Calculated properties

At the r²SCAN+rVV10 level, Zn2GeTe4 (I-42m, No. 121) shows a ΔHf of -0.31 eV atom⁻¹.
At the r²SCAN level, the (001) surface of La6Sn3O2 (I4/mmm) shows a non-dissociative N2 adsorption energy with the r2SCAN functional of -0.25 eV.
According to a search for hops corrected in HSE06 (with a learned potential, which alone relaxed some or all structures), CsK2ScV2O8 (P-3m1, No. 164) has a copper interstitial migration energy along the most favorable pathway (HSE06) of 0.894 eV.
According to the study of adsorption in HSE06 (starting from r²SCAN's structures), the (101) surface of zinc molybdenum oxide Zn3Mo2O9 (P21/m, No. 11) has an adsorption energy E_ads of OH calculated with the HSE06 hybrid functional of 2.37 eV.